Ag3InGa2Te6 (space group C2); AM05 (remark: doubtful: it includes the strain energy of another functional's geometry); mixing energy relative to AgGaTe2 and AgInTe2 in the P-4m2 structure -0.889 meV/atom
Ag3In2GaTe6 (space group C2); AM05 (remark: doubtful: it includes the strain energy of another functional's geometry); mixing energy relative to AgGaTe2 and AgInTe2 in the P-4m2 structure -0.519 meV/atom